formula & space group & case & method & change in volume [%] \\
\hline
ordered CuCo$_{2}$Sn$_{0.75}$Si$_{0.25}$ & R-3m & P = 8 GPa & DFT (PBEsol) & -3.619 \\
ordered PbNb$_{0.5}$Ta$_{0.5}$O$_{3}$ & P4/mmm & P = 4 GPa & r2SCAN meta-GGA & -1.913 \\
HfSnTe4 & P-3m1 & at 2 GPa & r2SCAN+D3(BJ) & -6.628 \\
Pd6 Si1 & P4/mmm & P = 6 GPa & r2SCAN meta-GGA & -3.055 \\
Cu6 Ni1 Pt3 Sc6 & P-6 & P = 1.5 GPa & r2SCAN meta-GGA & -1.274 \\
ordered Ga$_{0.5}$Al$_{1.5}$BN$_{3}$ & P3m1 & P = 2.5 GPa & r2SCAN meta-GGA & -1.023 \\
HP3-SiS$_{2}$ & - & P = 3 GPa & HSE06 hybrid DFT & -8.915 \\
O6 Pb2 W1 Zn1 & I4/m & P = 6 GPa & HSE06 hybrid DFT & -3.576 \\